Ru3Ti2Sb2 in No. 160 | B3LYP | calculated widest band gap in the vicinity of the Fermi level 1.507 eV | calculated HOMO-LUMO energy gap ΔE_HL 1.507 eV
Ag3SiF7 in No. 8, Si-site Sb (Sb_Si), 1 in 4 | DFT-HSE06 | calculated widest band gap in the vicinity of the Fermi level 2.132 eV | calculated HOMO-LUMO energy gap ΔE_HL 0.000 eV
sodium sulfite in No. 147, O-site N (N_O), 1 in 18 | HISS (remark: doubtful) | calculated widest band gap in the vicinity of the Fermi level 3.360 eV
NbCa3N3 in No. 63 | DFT-HSE06 | calculated widest band gap in the vicinity of the Fermi level 1.250 eV | calculated HOMO-LUMO energy gap ΔE_HL 1.250 eV